Computed values

When AlGa4LuLa2O12 in I4_1/acd, tetragonal is calculated with hybrid DFT (HSE06), the theoretical band gap E_g is 5.26 eV.